According to r2SCAN, Al15V3W22O96 (P1) has a total magnetic moment per atom of 0.00 μ_B/atom.